First-principles data

HSE06 hybrid DFT predicts that BaTi3(BO3)4 (space group #5) has a calculated band gap of 1.5 eV.